Computed values

| Compound | System | Method | Remark | E_bind(H) w.r.t. H_i 4.9 Å into 4H-SiC, positive if bound, EF at CBM(4H-SiC) [eV] |
|---|---|---|---|---|
| C on Si's site with added H near the interface of nitrided SiO2 on the polar faces of 4H-SiC | interface 1, nitrided SiO₂ against the Si face ((0001)) of 4H-SiC, 3.2 Å into the 4H-SiC | HSE06 | one site in one model; not checked against measurements | 2.28 |